DFT results

| compound | space group | functional | remark | result |
|---|---|---|---|---|
| ordered Ba1.5Sr1.5SbN | No. 194 | r2SCAN + SOC | The undoped crystal's own electrons and holes change the coefficient by 10 μV/K or more up to 10¹⁸ per cm³ at 900 K, and the second set's often at heavier doping and lower temperature too. Those values hang on the gap, and on giving electrons and holes the same relaxation time. r2SCAN usually makes a gap too narrow. HSE06 gives these bands a gap of 1.25 eV | 600 K intrinsic carrier concentration 3.7e+15 cm^-3; 900 K intrinsic carrier concentration 1.9e+17 cm^-3 |
| dysprosium trihydride (DyH3) | No. 165 | r2SCAN + SOC | The undoped crystal's own electrons and holes change the coefficient by 10 μV/K or more up to 10¹⁹ per cm³ at 300 K, up to 10¹⁹ at 600 K and up to 10²⁰ at 900 K, and the second set's often at heavier doping and lower temperature too. Those values hang on the gap, and on giving electrons and holes the same relaxation time. r2SCAN can close a real gap. In the DFT code and without spin-orbit coupling, HSE06 gives these bands a gap of 0.22 eV | 300 K intrinsic carrier concentration 8.5e+18 cm^-3; 600 K intrinsic carrier concentration 1.8e+19 cm^-3; 900 K intrinsic carrier concentration 3.1e+19 cm^-3 |
| Ca3Ge2As4 | P21/c | hybrid DFT (HSE06) | - | 600 K intrinsic carrier concentration 4.5e+14 cm^-3; 900 K intrinsic carrier concentration 4.8e+16 cm^-3 |
| Au2AsP2 | No. 12 | r2SCAN + SOC | The undoped crystal's own electrons and holes change the coefficient by 10 μV/K or more up to 10²⁰ per cm³ at 300 K, up to 10²⁰ at 600 K and up to 10²⁰ at 900 K, and the second set's often at heavier doping and lower temperature too. Those values, of which some even have their sign reversed, hang on the overlap, and on giving electrons and holes the same relaxation time. r2SCAN can close a real gap. HSE06 gives these bands no gap | 300 K intrinsic carrier concentration 2.8e+19 cm^-3; 600 K intrinsic carrier concentration 3.9e+19 cm^-3; 900 K intrinsic carrier concentration 6.1e+19 cm^-3 |
| CuSbAs2 | No. 122 | HSE06 + SOC | - | 300 K intrinsic carrier concentration 1.2e+19 cm^-3; 600 K intrinsic carrier concentration 2.7e+19 cm^-3; 900 K intrinsic carrier concentration 5.3e+19 cm^-3 |
| Sr2IrTaO6 | No. 12 | r2SCAN + SOC | - | 900 K intrinsic carrier concentration 1.1e+16 cm^-3 |
| Cu2HgGeSe2S2 | C2 | HSE06 + SOC | - | 600 K intrinsic carrier concentration 9.5e+15 cm^-3; 900 K intrinsic carrier concentration 2.4e+17 cm^-3 |
| Ta2Rh2InSb | I-42d | r2SCAN + SOC | The undoped crystal's own electrons and holes change the coefficient by 10 μV/K or more up to 10¹⁹ per cm³ at 900 K, and the second set's often at heavier doping and lower temperature too. Those values hang on the gap, and on giving electrons and holes the same relaxation time. HSE06 gives these bands a gap of 1.21 eV | 600 K intrinsic carrier concentration 1.6e+16 cm^-3; 900 K intrinsic carrier concentration 7.2e+17 cm^-3 |
| TbRhSi3 | No. 107 | hybrid DFT (HSE06) | - | 300 K intrinsic carrier concentration 3.7e+21 cm^-3; 600 K intrinsic carrier concentration 3.7e+21 cm^-3; 900 K intrinsic carrier concentration 3.8e+21 cm^-3 |
| AgGaGeSe4 | No. 82 | r2SCAN + SOC | - | 900 K intrinsic carrier concentration 7e+15 cm^-3 |
| Sc2SeS2 | No. 71 | r2SCAN + SOC | - | 900 K intrinsic carrier concentration 8.4e+15 cm^-3 |
| Sn2Sb2Te5 | No. 164 | r2SCAN + SOC | The undoped crystal's own electrons and holes change the coefficient by 10 μV/K or more up to 10¹⁹ per cm³ at 300 K, up to 10²⁰ at 600 K and up to 10²⁰ at 900 K, and the second set's often at heavier doping and lower temperature too. Those values hang on the overlap, and on giving electrons and holes the same relaxation time. r2SCAN can close a real gap. HSE06 gives these bands no gap | 300 K intrinsic carrier concentration 1.4e+19 cm^-3; 600 K intrinsic carrier concentration 4.9e+19 cm^-3; 900 K intrinsic carrier concentration 1.1e+20 cm^-3 |
| ordered Mg0.25Hg0.25Zn0.5Se | No. 121 | r2SCAN + SOC | - | 900 K intrinsic carrier concentration 5.1e+15 cm^-3 |
| SrSn3Se4 | No. 6 | r2SCAN + SOC | The undoped crystal's own electrons and holes change the coefficient by 10 μV/K or more up to 10¹⁸ per cm³ at 900 K, and the second set's often at heavier doping and lower temperature too. Those values hang on the gap, and on giving electrons and holes the same relaxation time. r2SCAN usually makes a gap too narrow. HSE06 gives these bands a gap of 0.83 eV | 600 K intrinsic carrier concentration 3.3e+16 cm^-3; 900 K intrinsic carrier concentration 7.1e+17 cm^-3 |
| AgSnAsTe3 | No. 11 | r2SCAN + SOC | The undoped crystal's own electrons and holes change the coefficient by 10 μV/K or more up to 10¹⁹ per cm³ at 600 K and up to 10²⁰ at 900 K, and the second set's often at heavier doping and lower temperature too. Those values, of which some even have their sign reversed, hang on the gap, and on giving electrons and holes the same relaxation time. r2SCAN usually makes a gap too narrow. HSE06 gives these bands a gap of 0.54 eV | 300 K intrinsic carrier concentration 3e+16 cm^-3; 600 K intrinsic carrier concentration 4.1e+18 cm^-3; 900 K intrinsic carrier concentration 2.7e+19 cm^-3 |
| gallium sesquisulfide (Ga2S3) | No. 166 | r2SCAN + SOC | The undoped crystal's own electrons and holes change the coefficient by 10 μV/K or more up to 10¹⁹ per cm³ at 600 K and up to 10²⁰ at 900 K, and the second set's often at heavier doping and lower temperature too. Those values, of which some even have their sign reversed, hang on the gap, and on giving electrons and holes the same relaxation time. r2SCAN usually makes a gap too narrow. HSE06 gives these bands a gap of 1.01 eV | 300 K intrinsic carrier concentration 2.2e+15 cm^-3; 600 K intrinsic carrier concentration 9.5e+17 cm^-3; 900 K intrinsic carrier concentration 9.5e+18 cm^-3 |
| Na2Zn2O3 | P21/c | r2SCAN + SOC | - | 900 K intrinsic carrier concentration 3.5e+15 cm^-3 |
| BiIn3S4 | No. 9 | HSE06 + SOC | - | 600 K intrinsic carrier concentration 2e+15 cm^-3; 900 K intrinsic carrier concentration 1.3e+17 cm^-3 |
| ordered Hg0.5Cd0.5Te | No. 160 | r2SCAN + SOC | The undoped crystal's own electrons and holes change the coefficient by 10 μV/K or more up to 10¹⁹ per cm³ at 300 K, up to 10¹⁹ at 600 K and up to 10²⁰ at 900 K, and the second set's often at heavier doping and lower temperature too. Those values, of which some even have their sign reversed, hang on the gap, and on giving electrons and holes the same relaxation time. r2SCAN can close a real gap. HSE06 gives these bands a gap of 0.32 eV | 300 K intrinsic carrier concentration 4.4e+17 cm^-3; 600 K intrinsic carrier concentration 2.1e+18 cm^-3; 900 K intrinsic carrier concentration 5.4e+18 cm^-3 |
| Janus SnSeS | P3m1 | r2SCAN + SOC | The undoped crystal's own electrons and holes change the coefficient by 10 μV/K or more up to 10¹⁸ per cm³ at 900 K, and the second set's often at heavier doping and lower temperature too. Those values hang on the gap, and on giving electrons and holes the same relaxation time. r2SCAN usually makes a gap too narrow. HSE06 gives these bands a gap of 1.48 eV | 600 K intrinsic carrier concentration 4.2e+15 cm^-3; 900 K intrinsic carrier concentration 3.2e+17 cm^-3 |
| LaInGeS4 | No. 4 | r2SCAN + SOC | - | 900 K intrinsic carrier concentration 4.2e+15 cm^-3 |
| Ag3SF | No. 146 | HSE06 + SOC | - | 900 K intrinsic carrier concentration 1.4e+16 cm^-3 |
| Ag2CdSiTe2Se2 | No. 42 | r2SCAN + SOC | The undoped crystal's own electrons and holes change the coefficient by 10 μV/K or more up to 10¹⁸ per cm³ at 600 K and up to 10¹⁹ at 900 K, and the second set's often at heavier doping and lower temperature too. Those values, of which some even have their sign reversed, hang on the gap, and on giving electrons and holes the same relaxation time. r2SCAN usually makes a gap too narrow. HSE06 gives these bands a gap of 0.91 eV | 300 K intrinsic carrier concentration 8.9e+14 cm^-3; 600 K intrinsic carrier concentration 2.3e+17 cm^-3; 900 K intrinsic carrier concentration 2.1e+18 cm^-3 |
| Mo2Se3S | P-6m2 | r2SCAN + SOC | The undoped crystal's own electrons and holes change the coefficient by 10 μV/K or more up to 10¹⁹ per cm³ at 600 K and up to 10¹⁹ at 900 K, and the second set's often at heavier doping and lower temperature too. Those values, of which some even have their sign reversed, hang on the gap, and on giving electrons and holes the same relaxation time. r2SCAN usually makes a gap too narrow | 300 K intrinsic carrier concentration 7.7e+15 cm^-3; 600 K intrinsic carrier concentration 1.1e+18 cm^-3; 900 K intrinsic carrier concentration 8e+18 cm^-3 |